Task: estimate the r²SCAN result for Hf2NiS (P63/mmc, hexagonal).
Answer: net magnetic moment μ 0.00 μB per atom

Q: What does GGA-PBE give for CsRbAu2 (P-3m1, trigonal)?
A: The net magnetic moment μ is 0.00 μB per atom.